Computed values

At the SevenNet-0 (machine-learned potential) level, monoclinic HfGe2SiO8 (space group No. 6) (-0.8% equibiaxial strain in (001)) shows a cell volume per atom of 9.9 A^3/atom.
At the PET-MAD-S 1.6 (machine-learned potential) level, trigonal InGaP2 (space group No. 156) (-2.4% equibiaxial strain in (0001)) shows a cell volume per atom of 22.1 A^3/atom.